Computed values

Zn2SiGeP3Sb (space group P1) by r²SCAN -> speed of sound (shear waves, polycrystal) 3.369 km/s, Debye temperature (elastic) 401.2 K
SnNa2I3Cl (space group No. 38) by PET-OMat-S (machine-learned potential) -> speed of sound (shear waves, polycrystal) 1.330 km/s, Debye temperature (elastic) 131.5 K
Os4Si3Ge (space group R3) by SevenNet-0 (machine-learned potential) -> speed of sound (shear waves, polycrystal) 1.577 km/s, Debye temperature (elastic) 220.9 K
nickel platinum silicide (Ni3PtSi8) (space group No. 221) by MACE-MPA-0 (machine-learned potential) -> speed of sound (shear waves, polycrystal) 2.482 km/s, Debye temperature (elastic) 344.6 K
intermetallic In3Ag5 (space group No. 38) by PET-OMat-S (machine-learned potential) -> speed of sound (shear waves, polycrystal) 1.421 km/s, Debye temperature (elastic) 176.0 K
strontium calcium gold phosphide (SrCaAuP) (space group No. 8) by PET-OMat-S (machine-learned potential) -> speed of sound (shear waves, polycrystal) 1.598 km/s, Debye temperature (elastic) 171.4 K
PtNi3Co4W4Ti4 (space group No. 71) by MACE-MPA-0 (machine-learned potential) -> speed of sound (shear waves, polycrystal) 2.538 km/s, Debye temperature (elastic) 356.1 K
Zn6TeS5 (space group No. 157) by PET-OMAD-S (machine-learned potential) -> speed of sound (shear waves, polycrystal) 2.608 km/s, Debye temperature (elastic) 317.1 K
Zn3MgSi4N8 (space group No. 5) by PET-OMat-S+D3(BJ) (machine-learned potential) -> speed of sound (shear waves, polycrystal) 5.040 km/s, Debye temperature (elastic) 765.0 K
Sn2In4Ag2AuCu3 (space group No. 42) by PET-OMAD-S (machine-learned potential) -> speed of sound (shear waves, polycrystal) 1.466 km/s, Debye temperature (elastic) 180.6 K
Sn2Ag3CuS4Se2 (space group No. 1) by PET-OMAD-S (machine-learned potential) -> speed of sound (shear waves, polycrystal) 1.635 km/s, Debye temperature (elastic) 191.8 K
intermetallic Ta16AgAu (space group No. 12) by EAM (force field) -> speed of sound (shear waves, polycrystal) 1.957 km/s, Debye temperature (elastic) 248.9 K
LuScNi2Ga4 (space group Amm2) by PET-OMat-S (machine-learned potential) -> speed of sound (shear waves, polycrystal) 2.596 km/s, Debye temperature (elastic) 340.2 K
Pd2Cr2WMo3N2 (space group No. 69) by MACE-MPA-0 (machine-learned potential) -> speed of sound (shear waves, polycrystal) 2.913 km/s, Debye temperature (elastic) 412.5 K
Ba3SrCa2Pd3Ag3 (space group C2) by r²SCAN -> speed of sound (shear waves, polycrystal) 1.647 km/s, Debye temperature (elastic) 176.7 K
Ag2In2Te3Se (space group Pc) by PET-OMat-S (machine-learned potential) -> speed of sound (shear waves, polycrystal) 1.519 km/s, Debye temperature (elastic) 157.7 K